Calculated properties

* hydroxyl-covered α-Al2O3(0001) surface bearing 15.3 bridging OH groups nm⁻², reaction O-H* + O-MoF5* → (O)2MoF4* + HF (later ligand exchange; following O-H* + MoF6 → O-MoF5* + HF; the grafted Mo is bonded to one O of the surface), periodic surface cell, 1.37 nm²: ωB97M-V//r2SCAN+rVV10 (remark: r2SCAN+rVV10 missed its lab check on barriers; a higher saddle may lie on the way; a lower path may exist) activation barrier 1.58 eV, reverse barrier from the adsorbed products 1.08 eV
* Si0.75Ge0.25(001)-(2×1) with H background coverage around the reaction site, fully strained to Si (−1.0%), reaction SiHCl3(g) → SiHCl2* + Cl* (dissociative adsorption) at the two atoms of one dimer (bare Si and bare Si), periodic surface cell, 2.36 nm²: RPBE//r2SCAN+rVV10 (remark: r2SCAN+rVV10 missed its lab check on barriers; one random arrangement of the alloy) Ea (relative to the adsorbed state) 0.30 eV, TS energy vs. separated reactants 0.47 eV, Ea,rev 1.95 eV, overall energy barrier (largest rise from any state to a later one) 0.47 eV
* Cl/Si(001)-(2×1), Cl-covered everywhere but the reaction site, reaction SiH3CH3(g) → SiH2CH3* + H* (dissociative adsorption) at the two atoms of one dimer (bare Si and bare Si), periodic surface cell, 2.36 nm²: HSE06-D3(BJ)//r2SCAN+rVV10 with a CCSD(T) cluster correction (remark: r2SCAN+rVV10 missed its lab check on barriers) Ea (relative to the adsorbed state) 0.40 eV, TS energy vs. separated reactants -0.34 eV, Ea,rev 2.17 eV
* α-AlF3(01-12) at its sixfold site, ligand transfer F* + TiCl4 → Cl* + TiFCl3, which hands Cl to a top Al atom (originally bonded to 6 F), 1.92 nm² cell: RPBE//r2SCAN+rVV10 (remark: r2SCAN+rVV10 missed its lab check on barriers; a higher saddle may lie on the way; a lower path may exist) activation energy Ea, referenced to the adsorbed state 0.92 eV, ETS relative to the separated reactants 1.00 eV, reverse barrier from the adsorbed products 0.76 eV, overall barrier height with desorption, max(Ej − Ei) for state j after state i 1.00 eV
* amorphous SiO2 with a methylated surface, used as a model of SiOCH, having 2.8 Si-CH3 and 1.4 OH per square nanometer, reaction O-H* + AlEt3 → O-AlEt2* + C2H6 (AlEt3 = triethylaluminium), simulation cell cross-section 1.45 nm²: rev-vdW-DF2//r2SCAN+rVV10 (remark: r2SCAN+rVV10 missed its lab check on barriers; one patch of a glass that a learned potential made; the slab may have a lower form) activation energy Ea referenced to the adsorbed state 0.27 eV, apparent activation energy relative to the separated reactants -0.69 eV
* non-crystalline TiO2 with 4.1 surface OH groups per square nanometer, reaction OH* + EtOH → OEt* + H2O (EtOH = ethanol), simulation cell cross-section 1.46 nm²: ωB97M-V//r2SCAN+rVV10 (remark: r2SCAN+rVV10 missed its lab check on barriers; a lower path may exist; one patch of a glass that a learned potential made; the saddle may be that of another motion) activation energy Ea referenced to the adsorbed state 0.70 eV, apparent activation energy relative to the separated reactants -0.50 eV
* amorphous HfO2 with 6.7 OH per nm², reaction C11H19O2* + H* → Hthd at a full inhibitor layer of 2,2,6,6-tetramethyl-3,5-heptanedione (enol) (bound by Hthd + OH* → C11H19O2* + H2O; 1.7 per nm²), 1.19 nm² cell: r2SCAN+rVV10 (remark: this method missed its lab check on layers' densities and losses; one patch of a glass that a learned potential made) activation energy 1.27 eV, ΔE_rxn to the adsorbed products 1.04 eV, reaction energy to the separated products 2.06 eV, by-product desorption energy 1.02 eV
* amorphous Ta2O5 with 4.7 OH per nm², reaction O-H* + Ru(PhEt)(Et-chd) → O-Ru(PhEt)(Et-chd·H)* (Ru(PhEt)(Et-chd) = (1-ethyl-1,4-cyclohexadiene)(ethylbenzene)ruthenium), 1.27 nm² cell: r2SCAN+rVV10 (remark: this method missed its lab check on barriers; a lower path may exist; a structure isn't fully relaxed; one patch of a glass that a learned potential made; the slab has a lower form) activation energy Ea referenced to the adsorbed state 0.57 eV, apparent activation energy relative to the separated reactants -0.90 eV
* β-Si3N4(0001) with 6.0 NH2 and 6.0 NH per nm², etch step (*N)SiF3 + NH3(g) → *NH + SiF3(NH2)(g) (NH3 breaking the last Si-N back bond; once the site has reacted with 2 HF), 1.50 nm² cell: ωB97M-V//r2SCAN+rVV10 with a CCSD(T) cluster correction (remark: r2SCAN+rVV10 missed its lab check on barriers; a higher saddle may lie on the way; the saddle covers only a later part of the step) activation energy Ea, referenced to the adsorbed state 1.10 eV, ETS relative to the separated reactants 0.58 eV
* bare TiC(100), etch step NF3(g) → F (on 1 Ti) + NF2 (on 1 Ti) (NF3 breaking its N-F bond), 1.21 nm² cell: rev-vdW-DF2//r2SCAN+rVV10 (remark: not checked against measurements; a structure isn't fully relaxed; the path was followed in a higher electronic state) activation energy Ea, referenced to the adsorbed state 0.14 eV, ETS relative to the separated reactants -0.17 eV, reverse reaction barrier 1.75 eV, overall barrier (largest rise from any state to a later one) 0.14 eV
* pristine Ru(0001), reaction Ru(EtCp)2 → Ru(EtCp)* + EtCp* (Ru(EtCp)2 = bis(ethylcyclopentadienyl)ruthenium), simulation cell cross-section 1.01 nm²: RPBE//r2SCAN+rVV10 (remark: r2SCAN+rVV10 missed its lab check on barriers; a higher saddle may lie on the way; a structure isn't fully relaxed; crowded by its periodic images; the adsorbed molecule has a nearly broken bond) activation energy Ea referenced to the adsorbed state 0.77 eV
* pristine Co(0001), reaction HfCp(OMe)3 → Hf(C5H5)(OMe)2* + OMe* (HfCp(OMe)3 = (cyclopentadienyl)trimethoxohafnium), simulation cell cross-section 0.84 nm²: optB88-vdW//r2SCAN+rVV10 (remark: r2SCAN+rVV10 missed its lab check on barriers; crowded by its periodic images) activation energy Ea referenced to the adsorbed state 0.41 eV, apparent activation energy relative to the separated reactants -1.33 eV
* RuAl(110) surface carrying 1.0 F atoms per nm² on its terrace, etch step *AlF2 + *F → AlF3(g) (the Al is an adatom, and takes F from the terrace), 1.00 nm^2 surface supercell: RPBE//r2SCAN+rVV10 (remark: not checked against measurements; its electronic state is in doubt; r2SCAN+rVV10's magnetism here may be an artefact) activation barrier 0.17 eV, reverse barrier from the adsorbed products 0.74 eV, overall barrier height with desorption, max(Ej − Ei) for state j after state i 0.89 eV
* otherwise clean Si(001)-2×1, with its top two layers of Ge, reaction Cl* + H* → HCl(g) (recombinative desorption) at the two atoms of one dimer (Ge-Cl and Ge-H), periodic surface cell, 2.36 nm²: HSE06-D3(BJ)//r2SCAN+rVV10 (remark: r2SCAN+rVV10 missed its lab check on barriers) activation barrier 1.67 eV, reverse barrier from the adsorbed products 0.14 eV, overall kinetic barrier for reaction and desorption (largest cumulative climb between any state and a later one) 1.87 eV
* clean Si(001)-2×1 with one C atom at the nearest top-layer site of the same type, not bonded to the site, reaction PH3(g) → PH2* + H* (dissociative adsorption) at the two atoms of one dimer (bare Si and bare Si), periodic surface cell, 2.36 nm²: RPBE//r2SCAN+rVV10 (remark: r2SCAN+rVV10 missed its lab check on barriers) Ea (relative to the adsorbed state) 0.64 eV, TS energy vs. separated reactants -0.08 eV, Ea,rev 1.73 eV
* pristine W(110), reaction C2H3O2* + H2O → AcOH + OH* at a full inhibitor layer of acetic acid (bound by AcOH → C2H3O2* + ½ H2; 7.4 per nm²), simulation cell cross-section 1.48 nm²: optB88-vdW//r2SCAN+rVV10 (remark: r2SCAN+rVV10 missed its lab check on layers' densities and losses; a higher saddle may lie on the way; an unconfirmed saddle) activation energy Ea referenced to the adsorbed state 2.35 eV, apparent activation energy relative to the separated reactants 2.13 eV
* hydroxylated m-ZrO2(-111) slab carrying 4.5 bridging OH per nm², reaction C4H9O2* + H2 → C4H10O2 + H* at a full inhibitor layer of butanal (bound by butanal + H* → C4H9O*; 3.0 per nm²), simulation cell cross-section 1.33 nm²: r2SCAN+rVV10 (remark: this method missed its lab check on layers' densities and losses; the reference surface relaxed to a lower form) activation energy Ea referenced to the adsorbed state 1.28 eV, apparent activation energy relative to the separated reactants 1.17 eV, reaction energy from the separated reactants to the adsorbed products 1.07 eV, ΔE_rxn (separated reactants → separated products) 2.67 eV, by-product desorption energy 1.60 eV
* bare WC(0001), ending in W, reaction Hf(NMe2)4 → Hf(NMe2)3* + NMe2* (Hf(NMe2)4 = tetrakis(dimethylamido)hafnium), simulation cell cross-section 0.88 nm²: RPBE//r2SCAN+rVV10 (remark: r2SCAN+rVV10 missed its lab check on barriers; crowded by its periodic images) activation energy Ea referenced to the adsorbed state 1.00 eV, apparent activation energy relative to the separated reactants 0.79 eV
* pristine Pt(111), reaction MoCl5 → MoCl4* + Cl*, simulation cell cross-section 1.07 nm²: RPBE//r2SCAN+rVV10 (remark: r2SCAN+rVV10 missed its lab check on barriers; includes a change of the surface's moments; its electronic state is in doubt) activation energy Ea referenced to the adsorbed state 0.07 eV
* otherwise unpassivated GaN(11-20) surface, reaction NH3(g) + CH3* → NH2* + CH4(g) (exchange with a surface group; the molecule's H atom bonds to the surface group's C atom, and the rest of the molecule stays on the surface) at a surface Ga atom, adjacent N-H group, surface supercell of 1.14 nm²: ωB97M-V//r2SCAN+rVV10 (remark: not checked against measurements; the products lie above the transition state; the saddle covers only part of the step) Ea (relative to the adsorbed state) 1.96 eV, TS energy vs. separated reactants 0.17 eV, overall kinetic barrier for reaction and desorption (largest cumulative climb between any state and a later one) 2.06 eV
* otherwise hydrogen-covered GaN (0001) face with a single Mg atom incorporated at the closest equivalent outermost-layer site not directly bonded to the reaction center, reaction CH3* + H* → CH4(g) (recombinative desorption) at two neighbouring top atoms (Ga-CH3 and Ga-H), 0.75 ML H coverage, 1.05 nm² surface cell: r2SCAN+rVV10 (remark: this method missed its lab check on barriers; a higher saddle may lie on the way; a lower path may exist; other bonds change too; the surface rearranged as it relaxed) activation barrier 2.47 eV, reverse barrier from the adsorbed products 2.85 eV
* amorphous SiBCN with 8% H (modelled as Si28B24N54C8H10), reaction B-N + H2O → B-OH + H-N of one molecule with one B-N bond, at the bond with the lowest transition state found: r2SCAN on r2SCAN+rVV10 geometries (remark: barely checked against measurements; the glass is a bond-switching model; this glass's gap and easiest reactions may be those of defects; probably about 0.2 eV too low, to judge by coupled cluster on molecules; the attacked bond doesn't fully break; includes the molecule's move from another atom, where it may react more easily) E_act with respect to the molecule's most favorable state next to the bond 0.81 eV
* GaAs (110) surface, OH:Ga = 1:1 and H:As = 1:1 in the top layer, OH on Ga and H on As, reaction O-H* + HfCl4 → O-HfCl3* + HCl (first ligand exchange), periodic surface cell, 1.35 nm²: ωB97M-V//r2SCAN+rVV10 (remark: r2SCAN+rVV10 missed its lab check on barriers) Ea (relative to the adsorbed state) 0.71 eV, TS energy vs. separated reactants -1.15 eV, reverse barrier from the adsorbed products 0.12 eV, overall kinetic barrier for reaction and desorption (largest cumulative climb between any state and a later one) 0.79 eV
* bare TiN(100), reaction imidazole → C3H3N2* + H* (by C-H scission, on the surface's metal atoms), 1.16 nm² cell: optB88-vdW//r2SCAN+rVV10 (remark: r2SCAN+rVV10 missed its lab check on barriers; its electronic state is in doubt) activation energy Ea referenced to the adsorbed state 1.14 eV, apparent activation energy relative to the separated reactants 0.03 eV